DFT results

Crystal  Space group  Method  Remark  ΔE_mix vs. Pm-3m ScAl and Pm-3m NiAl [meV/atom]
tetragonal ScNiAl2  P4/mmm  PBEsol  doubtful: the cell and its end members may not have kept one structure  137.1